formula & case & functional & remark & result \\
\hline
Mo(CO)₂ + PH₃ dissociation channel of the isolated Mo(CO)₂(PH₃) molecule & - & PBE0-D3(BJ)//ωB97X-D3(BJ) & not checked against measurements; a ground state's spin is unsure & bond dissociation energy at 0 K 1.95 eV \\
bare ruthenium (0001) substrate & loss peak (mostly the rock of CH3 bonded to N) in the infrared difference spectrum (after less before, reacting groups only, field normal to the surface, 20 cm-1 line width) of the step NMe2* + H* → HNMe2 (earlier: HNMe2 dissociates at a bond to H), 1.0 nm² supercell & r²SCAN+rVV10 & not checked against measurements; the product may have lower forms & infrared intensity lost (per cell, as that of one line of the same height) 5.7 km/mol \\